First-principles data

Q: What does r2SCAN give for Ba2Pd3Au in R-3m?
A: The ε_2^inter(3 eV) is 12 and the ε_2^inter(5 eV) is 5.6.

Q: What does HSE06 give for PmHICl in R3m, rhombohedral (remark: 4f levels left out)?
A: The theoretical E_gap is 4.3 eV.

Q: What does r²SCAN+U give for K2UI4Br2 in C2/m, monoclinic?
A: The heat of formation is -1.5 eV/atom.

Task: estimate the r2SCAN result for FeRuP2 in Pmc21.
Answer: average volume per atom 12 Å3/atom

Q: What does r2SCAN give for RhGeTe in Pbca?
A: The average electron effective mass is 0.54 m0.

Q: What does r²SCAN+rVV10 give for SrCdInCl5 in C2/c, monoclinic?
A: The heat of formation is -1.8 eV/atom.

Q: What does r2SCAN give for Na3PaF8 in I4/mmm, tetragonal?
A: The mean atoms-in-molecules (AIM) basin volume for Na is 8.1 Å^3, the mean atoms-in-molecules (AIM) basin volume for Pa is 14.7 Å^3 and the mean atoms-in-molecules (AIM) basin volume for F is 14.9 Å^3.

Q: What does r2SCAN give for Mg2Rh4AlSi in P4/mmm, tetragonal?
A: The average net Bader charge per Mg atom is 1.61 e, the average net Bader charge per Rh atom is -1.40 e, the average net Bader charge per Al atom is 1.90 e and the average net Bader charge per Si atom is 0.48 e.

Task: estimate the r2SCAN result for Rb3Na2GaF9 in P-3m1, trigonal.
Answer: theoretical E_gap 0.0 eV

Task: estimate the r2SCAN result for Co5Ni3 in I-4m2, tetragonal.
Answer: 3d-projected local density of states at the Fermi level per eV per cobalt atom 0.71 and 3d-projected local density of states at the Fermi level per eV per nickel atom 0.55

Task: estimate the r2SCAN result for CuZnAl in Pnma.
Answer: unscreened Drude plasma frequency ħω_p 7.43 eV, smallest principal Drude plasma energy ħω_p 6.58 eV, lowest plasmon energy 14.13 eV, localised surface plasmon Q factor (−ε_1/ε_2) for 633 nm light 0.78, solar absorptivity of the opaque material 27 % and visible light transmission (VLT) through a 10 nm film 27 %

Q: What does r2SCAN give for LiBa2OsO6 in Fm-3m?
A: The electric field gradient (EFG) V_zz at lithium nuclei is 0.00 ×10²¹ V/m², the electric field gradient (EFG) V_zz at barium nuclei is 0.00 ×10²¹ V/m², the electric field gradient (EFG) V_zz at osmium nuclei is 0.00 ×10²¹ V/m², the electric field gradient (EFG) V_zz at oxygen nuclei is 3.04 ×10²¹ V/m², the EFG asymmetry parameter η at the O site is 0.00 and the O quadrupolar coupling magnitude is 1.88 MHz.